Simulation summary

At the PBEsol level, vacancy-assisted diffusion of substitutional Al on Ga sites in gallium nitride (path: the lowest for long-range travel within one plane, charge -3) (remark: a rival form or path lies close; not checked against measurements) shows a volume of migration, defined as +∂E_m/∂p of -3.5 Å^3, a slope of migration energy vs. tensile biaxial strain in the (001) plane of 78 meV/%, a min. dE_m/dε over orientations (uniaxial stress ∥ [100], tensile ε > 0) of -23 meV/% and a highest change in migration barrier per unit tensile strain over all orientations, uniaxial stress along [100] of 124 meV/%.
According to DD-PBE0 on HSE06 geometries, a vacancy of Hf in HfSiO4 in I41/amd (charge -1, spin 1/2, about C1 symmetry, nucleus: Hf with 8 O at 2.10 to 2.26 Å, 4.55 Å from the atom with the most spin) (remark: this charge is never the stable one) has a local spin population from Voronoi analysis of 0.000 electrons.